DFT results

We ran B3LYP-D4/C-PCM with no outer waters on [Mn(NH3)3(H2O)3]2+ in water (octahedral sextet, five unpaired electrons) and found that its Mn–N(ammine) bond distance is 2.241 Å and its r(Mn–O_water) is 2.287 Å.
When [Mn(NH3)2(OH)(H2O)2]⁺ dissolved in water (trigonal bipyramidal, sextet) is calculated with B3LYP-D4/C-PCM with no outer waters, the Mn–N(ammine) bond distance is 2.206 Å, the Mn–O(hydroxide) bond distance is 1.995 Å and the r(Mn–O_water) is 2.309 Å.